| Compound | Case | Method | Maximum restoring force on GeH2 [eV/Å] | Outward z-displacement of GeH2 at the point of maximum force [Å] | Emission angle θ with respect to the surface normal as the GeH2 comes clear [°] | E_trans,∥(GeH2) on clearing the surface [eV] | KE_rot + KE_vib of GeH2 as it clears the surface [eV] | E_kin of the slab at the instant the ejected GeH2 clears the surface [eV] |
|---|---|---|---|---|---|---|---|---|
| Si0.5Ge0.5(100)-(2×1), with one H on each dimer atom, then modified (added HCl: 4.9 per nm²) | recoil ejection of GeH2 from the surface, kick along the outward normal to the group GeH2 as a whole, which has 1 Ge-Si and 1 Ge-Ge bonds to the surface and whose Ge lies 3.36 Å below the highest atom, 1.22 nm² cell at 0 K, one trajectory after a recoil of 5.831 eV | r²SCAN molecular dynamics | 3.39 | 0.970 | 28 | 0.05 | 0.08 | 0.90 |